Relaxed structures from a DFT study of MoH2Cp2 adsorbed on Mo(111)

They can include metastable forms and reference structures, such as a clean host or a free molecule. Learned potentials proposed many of the starting structures, and made any amorphous part.

A slab (C10H12Mo109), relaxed in rev-vdW-DF2 with the first 54 atoms held:
131
Lattice="13.3588 0 0 -6.6794 11.5691 0 0 0 27.5" pbc="T T F"
Mo 0 2.571 6
Mo 4.453 2.571 6
Mo 8.906 2.571 6
Mo -2.226 6.427 6
Mo 2.227 6.427 6
Mo 6.679 6.427 6
Mo -4.453 10.284 6
Mo 0 10.284 6
Mo 4.453 10.284 6
Mo 2.227 1.286 6.909
Mo 6.679 1.286 6.909
Mo 11.132 1.286 6.909
Mo 0 5.142 6.909
Mo 4.453 5.142 6.909
Mo 8.906 5.142 6.909
Mo -2.226 8.998 6.909
Mo 2.226 8.998 6.909
Mo 6.679 8.998 6.909
Mo 0 0 7.818
Mo 4.453 0 7.818
Mo 8.906 0 7.818
Mo -2.227 3.856 7.818
Mo 2.226 3.856 7.818
Mo 6.679 3.856 7.818
Mo -4.453 7.713 7.818
Mo 0 7.713 7.818
Mo 4.453 7.713 7.818
Mo 0 2.571 8.727
Mo 4.453 2.571 8.727
Mo 8.906 2.571 8.727
Mo -2.226 6.427 8.727
Mo 2.227 6.427 8.727
Mo 6.679 6.427 8.727
Mo -4.453 10.284 8.727
Mo 0 10.284 8.727
Mo 4.453 10.284 8.727
Mo 2.227 1.286 9.636
Mo 6.679 1.286 9.636
Mo 11.132 1.286 9.636
Mo 0 5.142 9.636
Mo 4.453 5.142 9.636
Mo 8.906 5.142 9.636
Mo -2.226 8.998 9.636
Mo 2.226 8.998 9.636
Mo 6.679 8.998 9.636
Mo 0 0 10.545
Mo 4.453 0 10.545
Mo 8.906 0 10.545
Mo -2.227 3.856 10.545
Mo 2.226 3.856 10.545
Mo 6.679 3.856 10.545
Mo -4.453 7.713 10.545
Mo 0 7.713 10.545
Mo 4.453 7.713 10.545
Mo 0.005 10.283 11.449
Mo 0 2.573 11.461
Mo 4.443 2.568 11.465
Mo 8.911 2.569 11.473
Mo -2.223 6.426 11.475
Mo 2.217 6.414 11.47
Mo 6.674 6.429 11.466
Mo -4.455 10.297 11.466
Mo 4.459 10.299 11.467
Mo 2.213 1.295 12.376
Mo 6.687 1.281 12.382
Mo 11.13 1.295 12.396
Mo -0.008 5.145 12.384
Mo 4.452 5.136 12.386
Mo 8.893 5.149 12.397
Mo -2.222 8.997 12.385
Mo 2.237 8.99 12.379
Mo 6.682 8.997 12.387
Mo 0.02 0.025 13.324
Mo 4.441 0.011 13.287
Mo 8.925 0.006 13.29
Mo 2.217 3.822 13.329
Mo 6.678 3.843 13.283
Mo 11.125 3.864 13.318
Mo -4.447 7.726 13.285
Mo 0.006 7.701 13.285
Mo 4.45 7.713 13.29
Mo -0.038 2.612 14.176
Mo 4.448 2.566 14.213
Mo 2.244 6.377 14.249
Mo -4.441 10.295 14.242
Mo 0.026 10.275 14.223
Mo 4.476 10.285 14.247
Mo 8.942 2.591 14.255
Mo -2.233 6.384 14.254
Mo 6.662 6.435 14.265
Mo 6.686 1.263 15.01
Mo 4.458 5.132 15.017
Mo 8.862 5.162 15.006
Mo -2.2 9.005 15.011
Mo 2.252 8.98 14.994
Mo 6.682 9.003 15.022
Mo 11.104 1.277 15.106
Mo -0.015 5.206 15.084
Mo 2.264 1.251 15.162
Mo 6.643 3.837 15.719
Mo 4.432 7.718 15.744
Mo -4.459 7.769 15.718
Mo 0.02 7.76 15.746
Mo 2.202 11.53 15.75
Mo -2.097 11.499 15.795
Mo 6.655 11.521 15.83
Mo 2.238 3.868 15.963
Mo 11.015 3.923 16.093
Mo -0.008 2.661 16.692
H 12.107 1.069 16.844
H 0.662 4.589 16.822
C 3.059 1.025 17.236
C 1.656 0.682 17.564
C 3.202 2.446 17.633
H 3.821 0.299 17.677
H -5.297 11.189 17.724
H 4.175 2.918 17.765
H 8.337 3.652 17.842
H 9.403 6.137 17.796
C 9.396 3.897 17.928
C 9.967 5.206 17.876
C -1.996 5.096 18.105
C 10.427 2.967 18.196
H -1.29 5.918 18.18
H 10.308 1.897 18.339
C 2.021 2.844 18.339
C -1.699 3.703 18.302
C 1.089 1.739 18.398
H -0.778 3.323 18.764
H 1.958 3.733 18.967
H 0.421 1.534 19.238
